DFT results

NaLiOsBr₆ (P3̄1c) was studied in r²SCAN+rVV10, where its electrons per atom (filled shells, Os 5d) equals 6.3, its band centre from the valence band top (filled shells, Os 5d) equals -3.28 eV, its electrons per atom (filled shells, Br 4p) equals 5.4 and its band centre from the valence band top (filled shells, Br 4p) equals -2.83 eV.